First-principles data

CuIn₄SbF₂₀(001) slab [P1̄, triclinic], against: GaN; band alignment (HSE06, as a correction to r2SCAN+rVV10); E_CBM − E_CBM(GaN) at the HSE06 level: -6.55 eV; HSE06 valence band offset (hole barrier) from GaN: 6.06 eV; lowest carrier injection barrier from GaN calculated with the HSE06 hybrid functional: -6.55 eV
BaSrAl₂Ge₂N₆(110) slab [Pmc2₁, orthorhombic], against: GaN; band alignment (HSE06, as a correction to r2SCAN) (remark: about 0.9 eV less on a face of like energy); E_CBM − E_CBM(GaN) at the HSE06 level: 3.42 eV
MgAl2O4 spinel [Fd-3m], (100) surface; band alignment (HSE06, as a correction to r2SCAN); E_CBM − E_CBM(GaN) at the HSE06 level: 2.92 eV; HSE06 valence band offset (hole barrier) from GaN: 1.08 eV; limiting band-offset barrier for carriers from GaN at the most stable face (HSE06): 1.08 eV